Simulation summary

- tetragonal MgIr2Ga (#123): TM density of states within about 0.2 eV of the Fermi level 0.266 states/eV per atom